yttrium lutetium oxide (YLuO3) in C2/m, no. 12
functional: vdW-DF-C09
remark: doubtful: it includes the strain energy of another functional's geometry
energy of mixing from Y2O3 and Lu2O3 in the P-3m1 structure: 1.324 meV/atom